First-principles data

Compound & Space group & Case & Functional & Remark & Base-10 logarithm of the number of vacancies per host atom needed to bind half of the boron atoms at 100 °C & Base-10 logarithm of the number of vacancies per host atom needed to bind half of the boron atoms at 400 °C & Base-10 logarithm of the number of vacancies per host atom needed to bind half of the boron atoms at 800 °C \\
\hline
ZrSi2 & Cmcm & B trapped at a vacancy of Si, the lowest of the inequivalent Si sites & RPBE on rescaled r2SCAN geometries & not checked against measurements & -39.6 & -22.2 & -14.1 \\